DFT (PBEsol) run on α-cristobalite SiO2(101) with 4.9 single silanols per nm², band of the Si-Si stretch of Si bonded to three Cl and Si (mixed with the symmetric Si-Cl stretch of Cl bonded to Si; one mode per cell) at the reacting site after the step O-SiMe3* + Si2Cl6 → O-Si(SiCl3)Cl2* + SiMe3Cl (earlier: SiMe3(NMe2) binds at O-H and loses NMe2 as HNMe2; SiCl3 = trichlorosilyl), 1.6 nm² cell (remark: the product may have lower forms) finished: mean bond length ⟨r⟩ of the stretching bonds = 2.337 angstrom